[r²SCAN] reduced-density amorphous InGaZnO₄ (ρ = 4.75 g cm⁻³), O atom (bonded to 1 Ga and 2 Zn; 3.63 Å from the defect) at an O vacancy (charge +2; the missing O was bonded to 2 In and 1 Zn; nearest metals In at 2.5 Å, Zn at 2.6 Å, In at 2.7 Å, Ga at 3.3 Å and Ga at 3.6 Å) (remark: not checked against measurements; a learned potential made the glass; the structure isn't a minimum in HSE06; includes a lasting rearrangement of the glass; without the cell's charged background, about 0.2 eV higher per unit of positive charge; with the core hole its sign may differ): O 1s binding energy shift in the initial-state approximation, relative to the O mean in the pristine film = 0.04 eV, ΔEB(O 1s, initial state) with respect to the same site in the defect-free cell = 0.16 eV